CaLa3Ga2 (space group Pmc21, orthorhombic)
functional: r²SCAN
La 5d electron count per atom (filled states): 2.3
mean energy of the filled lanthanum 5d states measured from the Fermi level: -1.48 eV
La 4f electron count per atom (filled states): 0.1
mean energy of the filled lanthanum 4f states measured from the Fermi level: -0.92 eV
Ga 4s electron count per atom (filled states): 1.2
mean energy of the filled gallium 4s states measured from the Fermi level: -5.83 eV

LiAc2NpS5 (space group Cmc21, orthorhombic)
functional: r²SCAN
Ac 6d electron count per atom (filled states): 1.7
Ac 5f electron count per atom (filled states): 0.4
centre of gravity of the occupied Ac 5f states with respect to the top of the valence band: -2.94 eV
Np 6d electron count per atom (filled states): 1.9
Np 5f electron count per atom (filled states): 4.2
centre of gravity of the occupied Np 5f states with respect to the top of the valence band: -0.38 eV

La5CuBi3 (space group P63/mcm, hexagonal)
functional: r2SCAN+rVV10
La 5d electron count per atom (filled states): 2.2
mean energy of the filled lanthanum 5d states measured from the Fermi level: -1.78 eV
La 4f electron count per atom (filled states): 0.1
mean energy of the filled lanthanum 4f states measured from the Fermi level: -1.60 eV
Cu 3d electron count per atom (filled states): 9.7
mean energy of the filled copper 3d states measured from the Fermi level: -3.19 eV

Pd8AlSb2 (space group Immm, orthorhombic)
functional: r²SCAN
Sb 5p electron count per atom (filled states): 3.2
mean energy of the filled antimony 5p states measured from the Fermi level: -4.65 eV

Mg30NiFeO32 (space group P4/mmm, tetragonal)
functional: r2SCAN+U
Ni 3d electron count per atom (filled states): 8.2
centre of gravity of the occupied Ni 3d states with respect to the top of the valence band: -3.98 eV
Fe 3d electron count per atom (filled states): 6.2
centre of gravity of the occupied Fe 3d states with respect to the top of the valence band: -3.36 eV
O 2p electron count per atom (filled states): 5.5
centre of gravity of the occupied O 2p states with respect to the top of the valence band: -3.81 eV

MnP2O7 (space group P63/m, hexagonal)
functional: r2SCAN+U
Mn 3d electron count per atom (filled states): 4.7
centre of gravity of the occupied Mn 3d states with respect to the top of the valence band: -4.04 eV
P 3p electron count per atom (filled states): 1.1
centre of gravity of the occupied P 3p states with respect to the top of the valence band: -5.35 eV
O 2p electron count per atom (filled states): 5.0
centre of gravity of the occupied O 2p states with respect to the top of the valence band: -2.87 eV

Ba5Bi3O11 (space group Amm2, orthorhombic)
functional: r²SCAN
Ba 5p electron count per atom (filled states): 5.9
mean energy of the filled barium 5p states measured from the Fermi level: -13.09 eV
Bi 6s electron count per atom (filled states): 1.4
mean energy of the filled bismuth 6s states measured from the Fermi level: -9.39 eV
Bi 6p electron count per atom (filled states): 1.2
mean energy of the filled bismuth 6p states measured from the Fermi level: -5.13 eV

Pt3Zn5 (space group Cmmm, orthorhombic)
functional: r²SCAN
Pt 5d electron count per atom (filled states): 9.3
mean energy of the filled platinum 5d states measured from the Fermi level: -3.75 eV
Zn 3d electron count per atom (filled states): 10
mean energy of the filled zinc 3d states measured from the Fermi level: -7.81 eV

MgZn3S4 (space group I-42m, tetragonal)
functional: r²SCAN
Zn 3d electron count per atom (filled states): 10
centre of gravity of the occupied Zn 3d states with respect to the top of the valence band: -5.88 eV
S 3p electron count per atom (filled states): 5.3
centre of gravity of the occupied S 3p states with respect to the top of the valence band: -2.22 eV

Mn6NiRh (space group P4/mmm, tetragonal)
functional: r²SCAN
Mn 3d electron count per atom (filled states): 5.6
mean energy of the filled manganese 3d states measured from the Fermi level: -3.42 eV
Ni 3d electron count per atom (filled states): 8.9
mean energy of the filled nickel 3d states measured from the Fermi level: -2.36 eV
Rh 4d electron count per atom (filled states): 8.5
mean energy of the filled rhodium 4d states measured from the Fermi level: -3.02 eV

La12ScAl3 (space group P4/mmm, tetragonal)
functional: r²SCAN
La 5d electron count per atom (filled states): 2.4
mean energy of the filled lanthanum 5d states measured from the Fermi level: -1.02 eV
La 4f electron count per atom (filled states): 0.1
mean energy of the filled lanthanum 4f states measured from the Fermi level: -0.71 eV
Sc 3d electron count per atom (filled states): 1.5
mean energy of the filled scandium 3d states measured from the Fermi level: -0.68 eV

NiZn6 (space group Cmcm)
functional: r²SCAN
Ni 3d electron count per atom (filled states): 9.1
mean energy of the filled nickel 3d states measured from the Fermi level: -1.98 eV
Zn 3d electron count per atom (filled states): 10
mean energy of the filled zinc 3d states measured from the Fermi level: -7.65 eV

Pd8PtAs2 (space group C2/m)
functional: r²SCAN
As 4p electron count per atom (filled states): 3.3
mean energy of the filled arsenic 4p states measured from the Fermi level: -5.12 eV

Pb2B2S5 (space group P41212, tetragonal)
functional: r²SCAN
Pb 6s electron count per atom (filled states): 1.9
centre of gravity of the occupied Pb 6s states with respect to the top of the valence band: -7.15 eV
Pb 6p electron count per atom (filled states): 1.5
B 2p electron count per atom (filled states): 2.3
S 3p electron count per atom (filled states): 4.4
centre of gravity of the occupied S 3p states with respect to the top of the valence band: -2.84 eV

Hf2ZrPd3 (space group Cmmm)
functional: r²SCAN
Hf 5d electron count per atom (filled states): 2.9
mean energy of the filled hafnium 5d states measured from the Fermi level: -2.76 eV
Zr 4d electron count per atom (filled states): 3.0
mean energy of the filled zirconium 4d states measured from the Fermi level: -2.18 eV
Pd 4d electron count per atom (filled states): 9.2
mean energy of the filled palladium 4d states measured from the Fermi level: -3.98 eV

TlAgCeCl6 (space group P-31c, trigonal)
functional: r2SCAN+rVV10
Ce 4f electron count per atom (filled states): 1.0
centre of gravity of the occupied Ce 4f states with respect to the top of the valence band: -1.74 eV
Cl 3p electron count per atom (filled states): 5.4
centre of gravity of the occupied Cl 3p states with respect to the top of the valence band: -2.53 eV

BaEuSn (space group Pnma)
functional: r²SCAN
Sn 5s electron count per atom (filled states): 1.5
centre of gravity of the occupied Sn 5s states with respect to the top of the valence band: -6.65 eV
Sn 5p electron count per atom (filled states): 3.7
centre of gravity of the occupied Sn 5p states with respect to the top of the valence band: -1.24 eV

GdYbV2O8 (space group I-4m2, tetragonal)
functional: r²SCAN
Gd 5d electron count per atom (filled states): 1.1
centre of gravity of the occupied Gd 5d states with respect to the top of the valence band: -2.61 eV
Gd 4f electron count per atom (filled states): 7.1
centre of gravity of the occupied Gd 4f states with respect to the top of the valence band: -1.78 eV
Yb 5d electron count per atom (filled states): 1.1
centre of gravity of the occupied Yb 5d states with respect to the top of the valence band: -2.71 eV

C15H15F3O (space group P21, monoclinic)
functional: r2SCAN+rVV10
C 2p electron count per atom (filled states): 2.7
centre of gravity of the occupied C 2p states with respect to the top of the valence band: -4.87 eV
H 1s electron count per atom (filled states): 0.7
centre of gravity of the occupied H 1s states with respect to the top of the valence band: -5.43 eV
O 2p electron count per atom (filled states): 4.3
centre of gravity of the occupied O 2p states with respect to the top of the valence band: -4.78 eV

Bi2CoRhO6 (space group P21/c, monoclinic)
functional: r2SCAN+U
Rh 4d electron count per atom (filled states): 7.1
mean energy of the filled rhodium 4d states measured from the Fermi level: -3.05 eV
O 2p electron count per atom (filled states): 5.0
mean energy of the filled oxygen 2p states measured from the Fermi level: -3.80 eV

Zr2TiInN (space group P4/mmm)
functional: r²SCAN
Zr 4d electron count per atom (filled states): 3.0
mean energy of the filled zirconium 4d states measured from the Fermi level: -2.39 eV
Ti 3d electron count per atom (filled states): 2.7
mean energy of the filled titanium 3d states measured from the Fermi level: -1.93 eV
In 5s electron count per atom (filled states): 1.1
mean energy of the filled indium 5s states measured from the Fermi level: -6.69 eV

Sc2AuAl (space group P4/mmm)
functional: r²SCAN
Sc 3d electron count per atom (filled states): 1.9
mean energy of the filled scandium 3d states measured from the Fermi level: -2.13 eV
Au 5d electron count per atom (filled states): 9.6
mean energy of the filled gold 5d states measured from the Fermi level: -5.25 eV
Al 3p electron count per atom (filled states): 2.6
mean energy of the filled aluminum 3p states measured from the Fermi level: -2.51 eV

Mg6Cu16Si7 (space group Fm-3m, cubic)
functional: r²SCAN
Cu 3d electron count per atom (filled states): 9.8
mean energy of the filled copper 3d states measured from the Fermi level: -3.95 eV
Si 3p electron count per atom (filled states): 3.8
mean energy of the filled silicon 3p states measured from the Fermi level: -4.28 eV

C5H4O4N2 (space group P21)
functional: r2SCAN+rVV10
C 2p electron count per atom (filled states): 2.6
centre of gravity of the occupied C 2p states with respect to the top of the valence band: -5.19 eV
H 1s electron count per atom (filled states): 0.6
centre of gravity of the occupied H 1s states with respect to the top of the valence band: -6.72 eV
O 2p electron count per atom (filled states): 4.3
centre of gravity of the occupied O 2p states with respect to the top of the valence band: -4.31 eV

Sc3Fe2Ge7 (space group Cmmm, orthorhombic)
functional: r²SCAN
Ge 4p electron count per atom (filled states): 2.8
mean energy of the filled germanium 4p states measured from the Fermi level: -3.67 eV

YCu3Ga4 (space group P4/mmm)
functional: r²SCAN
Ga 4p electron count per atom (filled states): 2.3
mean energy of the filled gallium 4p states measured from the Fermi level: -3.59 eV

La3MgCo (space group Pm-3m, cubic)
functional: r²SCAN
La 5d electron count per atom (filled states): 2.4
mean energy of the filled lanthanum 5d states measured from the Fermi level: -1.52 eV
La 4f electron count per atom (filled states): 0.2
mean energy of the filled lanthanum 4f states measured from the Fermi level: -1.36 eV
Co 3d electron count per atom (filled states): 7.9
mean energy of the filled cobalt 3d states measured from the Fermi level: -2.18 eV

LaPdAl (space group P-62m, hexagonal)
functional: r²SCAN
La 5d electron count per atom (filled states): 2.2
mean energy of the filled lanthanum 5d states measured from the Fermi level: -2.27 eV
La 4f electron count per atom (filled states): 0.2
mean energy of the filled lanthanum 4f states measured from the Fermi level: -1.88 eV
Pd 4d electron count per atom (filled states): 9.2
mean energy of the filled palladium 4d states measured from the Fermi level: -3.54 eV

Pd6Au3Sb (space group P21/m, monoclinic)
functional: r²SCAN
Pd 4d electron count per atom (filled states): 9.4
mean energy of the filled palladium 4d states measured from the Fermi level: -2.52 eV
Au 5d electron count per atom (filled states): 9.7
mean energy of the filled gold 5d states measured from the Fermi level: -3.93 eV
Sb 5s electron count per atom (filled states): 1.6
mean energy of the filled antimony 5s states measured from the Fermi level: -10.23 eV

Sr5As2OSe (space group Cmc21, orthorhombic)
functional: r2SCAN+rVV10
Se 4p electron count per atom (filled states): 5.4
centre of gravity of the occupied Se 4p states with respect to the top of the valence band: -2.81 eV

Sr2BiNbO6 (space group Pn-3, cubic)
functional: r²SCAN
Bi 6s electron count per atom (filled states): 1.8
centre of gravity of the occupied Bi 6s states with respect to the top of the valence band: -8.43 eV
Bi 6p electron count per atom (filled states): 1.3
centre of gravity of the occupied Bi 6p states with respect to the top of the valence band: -4.88 eV
Nb 4d electron count per atom (filled states): 2.6
centre of gravity of the occupied Nb 4d states with respect to the top of the valence band: -4.65 eV

Ti2BiAs (space group P63/mmc)
functional: r²SCAN
Ti 3d electron count per atom (filled states): 3.0
mean energy of the filled titanium 3d states measured from the Fermi level: -2.00 eV
Bi 6s electron count per atom (filled states): 1.7
mean energy of the filled bismuth 6s states measured from the Fermi level: -11.21 eV
Bi 6p electron count per atom (filled states): 3.6
mean energy of the filled bismuth 6p states measured from the Fermi level: -2.87 eV